First-principles data

BiInO$_3$ (space group R3c) was studied in r2SCAN, where its electron Fröhlich parameter α$_e$ equals 2.68, its electron polaron binding energy E$_p$ equals 154 meV, its electron-polaron mass m$_{pol}$ equals 2.0 m₀, its α$_h$ equals 4.84, its hole polaron stabilization energy equals 288 meV and its average LO phonon energy equals 55 meV.
BaCa$_2$Se$_3$ (space group P$\bar{3}$m1) was studied in r2SCAN and r2SCAN+rVV10, where its high-frequency relative permittivity equals 5.10, its lattice contribution to the static dielectric constant equals 6.39, its optical index n equals 2.26, its birefringence equals 0.019, its sub-gap reflectivity R equals 0.149 and its electronic polarizability equals 24.0 Å³ per formula unit.